First-principles data

| formula | space group | case | theory | calculated band gap [eV] |
|---|---|---|---|---|
| Ru3PtNi2 | Pmma | (100) surface, 7.4 Å film | HSE06 hybrid DFT | 0.0 |